With AM05, we obtain for Yb2NiPdSb2 (space group P-4m2) (on the lattice of Yb2PdPtSb2) (remark: 4f levels left out) a calculated bandgap of 0.00 eV.